Simulation summary

* CH4 adsorbed on bare rutile GeO2(110), coverage 0.93 per nm², intact: rev-vdW-DF2//r2SCAN+rVV10 (remark: depends on the slab's thickness) adsorption energy (negative if bound) -0.23 eV
* interstitial H near the interface of amorphous Al2O3 on bixbyite In2O3(001), 2.1 Å into the bixbyite In2O3 from interface 1, bonded to 1 O at charge +1, bonded to 1 In at charge -1: HSE06 (remark: one site in one model) net spin moment (charge state 0) 1 μB, intrinsic atomic orbital (IAO) charge of the H atom (charge state 0) 0.05 e, largest Hirshfeld spin of one atom, on H (charge state 0) 0.44 μB
* a-InZnO (In:Zn = 1:2), H on metal at an O vacancy holding one H (charge +1): r²SCAN (remark: such values missed their lab check, which had only other elements; a learned potential made the glass; some sites include a lasting rearrangement of the glass) size of the quadrupole coupling C_Q of ²H (mean over 21 sites) 0.047 MHz, size of the quadrupole coupling C_Q of ²H (lowest of 21 sites) 0.028 MHz, size of the quadrupole coupling C_Q of ²H (highest of 21 sites) 0.064 MHz, scatter (1σ) of the size of the quadrupole coupling C_Q of ²H (over 21 sites) 0.010 MHz, size of the quadrupole coupling C_Q of ²H (mean over the 4 sites where it's bonded to 1 In and 1 Zn) 0.046 MHz, size of the quadrupole coupling C_Q of ²H (mean over the 4 sites where it's bonded to 1 In and 2 Zn) 0.040 MHz
* an O vacancy near the interface of amorphous Al2O3 on SnO(001), 1.1 Å into the amorphous Al2O3 from interface 1: HSE06+D3(BJ) (remark: one site in one model; one charge is only metastable; this method missed its lab check) transition level above valence band of SnO (+1/0) -0.71 eV
* hexagonal La₂O₃ (P3̄m1), pair made of fluorine replacing oxygen and germanium replacing lanthanum, charge +2, on the O site with 6 La at 2.73 Å, atom: O with 1 Ge at 1.78 Å and 3 La at 2.59 to 2.87 Å, 1.8 Å from the defect: r2SCAN ΔSCF (remark: such values missed their lab check) core-level O 1s binding-energy shift (relative to the same site in the perfect crystal) 1.41 eV, core-level O 1s binding-energy shift (relative to the mean over O's sites in the perfect crystal) 1.54 eV, initial-state part of the O 1s shift (relative to the same site in the perfect crystal) 1.16 eV, final-state (screening) part of the O 1s shift (relative to the same site in the perfect crystal) 0.25 eV
* a single Bi adatom on Pd(111): PBEsol distance to the nearest Pd atom (at the easiest hop's saddle) 2.55 Å, height above the clean surface's outermost atom (at the easiest hop's saddle) 2.00 Å, Bader charge (at the easiest hop's saddle) 0.61 e, magnitude of its Hirshfeld spin moment (at the easiest hop's saddle) 0.00 μB
* N₂H₄(ads) → 2 NH₂(ads) on Ir(100): harmonic transition-state theory on rev-vdW-DF2 (remark: this method missed its lab check on barriers) log10 of the forward rate constant in s⁻¹ (200 °C) 11.2, log10 of the forward rate constant in s⁻¹ (300 °C) 11.6, log10 of the forward rate constant in s⁻¹ (400 °C) 11.8, log10 of the backward rate constant in s⁻¹ (300 °C, per site at unit coverages) -7.1, log10 of the reaction probability per collision from the gas (300 °C) 0.0
* gaseous SiH(OMe)2, name: hydridodimethoxosilicon: binary-encounter-Bethe (BEB) theory on G0W0 levels//ωB97X-D3(BJ) (remark: not checked against measurements) total electron-impact ionization cross section at 50 eV 12.1 Å², total electron-impact ionization cross section at 70 eV 12.9 Å², total electron-impact ionization cross section at 100 eV 12.7 Å², total electron-impact ionization cross section at 200 eV 10.3 Å², total electron-impact ionization cross section at 500 eV 6.11 Å², total electron-impact ionization cross section at 1000 eV 3.72 Å²
* reaction NiCp(NO)* + H* → Ni(NO)* + CpH* on Si-terminated NiSi2(111) precovered with 7.8 H per nm², 1.15 nm² cell: harmonic transition-state theory on optB88-vdW//rev-vdW-DF2 (remark: the same calculation in rev-vdW-DF2 missed its lab check on clean surfaces' barriers; the layer rearranges into a higher form than its reference, and a lower one may exist; the surface itself rearranges; DFT didn't follow the whole path; may be too fast, as any rise to the separated fragments isn't counted) log10 of the forward rate constant in s⁻¹ (200 °C, per site at unit coverages) 5.7, log10 of the forward rate constant in s⁻¹ (300 °C, per site at unit coverages) 6.9, log10 of the forward rate constant in s⁻¹ (400 °C, per site at unit coverages) 7.8
* gas-phase dissociative ionization e⁻ + SbCl3(NMe3) → SbCl3 + NMe3⁺ + 2 e⁻: CCSD(T)//ωB97X-D3(BJ) (remark: not checked against measurements) thermochemical threshold energy at 0 K 8.46 eV
* La₂Hf₂O₇ in the amorphous state, reaction La-O + H2O → La-OH + H-O of one molecule with one La-O bond, at one 2.5 Å bond picked for a low product, with the attacked La bonded to 7 O, and the leaving O to 2 Hf and 1 La at angles of 105° and 108° to the bond, with the molecule beside it, before it reacts: r2SCAN+rVV10 (remark: a learned potential made the glass; other bonds change too) Bader charge of the attacked La 2.18 e, Bader charge of the leaving O -1.30 e, Bader charge of the molecule's O -1.34 e, Bader charge of the transferred H 0.66 e
* 4H-SiC, pair made of boron replacing carbon and a carbon vacancy, on the quasi-cubic site of C and the quasi-cubic site of C, net spin 1 μB at charge 0 and 0 μB at charge -1: HSE06 (remark: from an extrapolated curve; such barriers missed their lab check, and real ones can be far lower) classical capture barrier from the configuration-coordinate curves (hole capture at charge -1) 1.10 eV